{"compound": "amorphous InGaZnO4 of low density (5.24 g/cm³)", "system": "O atom (bonded to 1 In, 1 Ga and 2 Zn at 1.98 to 2.27 Å), defect-free, quenched sample 1", "method": "r2SCAN with semicore states", "remark": "such values missed their lab check; a learned potential made the glass", "electric quadrupole coupling constant C_Q of the O-17 nucleus [MHz]": -4.26}